Calculated properties

When rutile-type zirconium dioxide is calculated with WC (remark: doubtful: it includes the strain energy of another functional's geometry), the energy difference ΔE with respect to the fluorite structure is 34.81 meV/atom.
When m-hafnia is calculated with PBE, the energy difference ΔE with respect to the fluorite structure is -89.80 meV/atom.